HSE03 predicts that the (100) surface of Hf$_{5}$C$_{4}$N (space group I4/m) (10.9 Å film) has a density of states within about 0.2 eV of the Fermi level of 0.107 states/eV per atom.

MS0 predicts that a sheet of CrSb3S8 (space group R-3m) (1 layer) has a density of states within about 0.2 eV of the Fermi level of 0.271 states/eV per atom, a spin polarisation near the Fermi level of -1.32 % and a largest spin moment on one atom of 2.625 μB.

HSE06 gives the (010) surface of Hf$_{3}$Ti$_{2}$In (space group Cmmm) (19.8 Å film) a density of states within about 0.2 eV of the Fermi level of 1.028 states/eV per atom.

r2SCAN+D4 gives Mg$_{2}$Ga (space group P6$_{3}$/mmc) a density of states within about 0.2 eV of the Fermi level of 0.350 states/eV per atom.

optB86b-vdW predicts that HfZr2Se3Te3 (space group Cm) has a density of states within about 0.2 eV of the Fermi level of 0.202 states/eV per atom.

LDA predicts that Sc$_{4}$Co (space group I4/m) has a density of states within about 0.2 eV of the Fermi level of 1.234 states/eV per atom, a shear modulus (Hill average) of 30.15 GPa, a Young's modulus (Hill average) of 79.83 GPa, an elastic constant C11 of 100.5 GPa, an elastic constant C12 of 54.87 GPa and an elastic constant C13 of 58.44 GPa.

r²SCAN predicts that Sc$_{3}$AuIn$_{2}$ (space group P4/mmm) has a density of states within about 0.2 eV of the Fermi level of 0.684 states/eV per atom.

vdW-DF3-opt2 gives the (100) surface of PtTe$_{5}$ (space group P2/m) (15.3 Å film) (remark: doubtful) a density of states within about 0.2 eV of the Fermi level of 0.515 states/eV per atom.

HSE12s predicts that the (110) surface of Fe$_{3}$Ni$_{8}$ (space group C2/m) (9.5 Å film) has a density of states within about 0.2 eV of the Fermi level of 0.207 states/eV per atom.

rVV10 predicts that a (001)-oriented slab of CaRhSn$_{2}$ (about 15 Å thick, with In for the outermost Sn) (remark: doubtful) has a density of states within about 0.2 eV of the Fermi level of 0.515 states/eV per atom.

r²SCAN gives the (101) surface of VMo$_{4}$GeSi$_{2}$ (space group I4/mcm) (10.8 Å film) a density of states within about 0.2 eV of the Fermi level of 0.749 states/eV per atom.

HISS predicts that the (311) surface of L12 MnNi$_{3}$ (space group Pm$\bar{3}$m) (4.2 Å film) has a density of states within about 0.2 eV of the Fermi level of 0.197 states/eV per atom, a spin polarisation near the Fermi level of -3.53 % and a largest spin moment on one atom of 4.248 μB.

OFR2 predicts that the (10-11) surface of RuRh4 (space group R-3m) (4.6 Å film) has a density of states within about 0.2 eV of the Fermi level of 1.835 states/eV per atom.

GGA-PBEsol gives the (110) surface of NiAlS2 (space group I-42d) (5.5 Å film) a density of states within about 0.2 eV of the Fermi level of 0.614 states/eV per atom, a spin polarisation near the Fermi level of -87.76 % and a largest spin moment on one atom of 0.757 μB.

HSE06 gives the (001) surface of Mg3Pd3Ga2 (space group Cmcm) (13.1 Å film) a density of states within about 0.2 eV of the Fermi level of 0.285 states/eV per atom.

r²SCAN predicts that the (110) surface of CrMoAs$_{2}$ (space group Pmc2$_{1}$) (14.5 Å film) (remark: doubtful) has a density of states within about 0.2 eV of the Fermi level of 0.555 states/eV per atom, a spin polarisation near the Fermi level of 39.37 % and a largest spin moment on one atom of 2.699 μB.

LDA predicts that the (11-20) surface of δ-Pd2Al3 (space group P-3m1) (8.4 Å film) (remark: doubtful: the k-mesh, or the interpolation on it, may be too coarse) has a density of states within about 0.2 eV of the Fermi level of 0.395 states/eV per atom.

SCAN+rVV10 predicts that the (100) surface of EuC2 (space group I4/mmm) (3.8 Å film) has a density of states within about 0.2 eV of the Fermi level of 2.780 states/eV per atom, a spin polarisation near the Fermi level of 99.70 % and a largest spin moment on one atom of 6.565 μB.

r²SCAN predicts that the (11$\bar{2}$0) surface of Sc$_{2}$BiS (space group R$\bar{3}$m) (5.7 Å film) has a density of states within about 0.2 eV of the Fermi level of 0.431 states/eV per atom.

r²SCAN predicts that the (100) surface of SrAg$_{2}$SbAs (space group P4/nmm) (11.5 Å film) has a density of states within about 0.2 eV of the Fermi level of 0.462 states/eV per atom.

r2SCAN+D3(BJ)-ATM predicts that the (11$\bar{2}$0) surface of Ti$_{4}$GaC$_{2}$Se (space group P$\bar{6}$m2) (4.7 Å film) has a density of states within about 0.2 eV of the Fermi level of 0.684 states/eV per atom.

HSE06 gives Au$_{4}$Ag$_{3}$Sn$_{2}$ (space group C2/m) a density of states within about 0.2 eV of the Fermi level of 0.208 states/eV per atom.

r²SCAN gives a (110) film of Fe4CoAl (about 8 Å thick) a density of states within about 0.2 eV of the Fermi level of 0.519 states/eV per atom, a spin polarisation near the Fermi level of -40.38 % and a largest spin moment on one atom of 2.978 μB.

BEEF-vdW predicts that Hf$_{4}$NiGe$_{4}$ (space group C2/m) has a density of states within about 0.2 eV of the Fermi level of 0.501 states/eV per atom.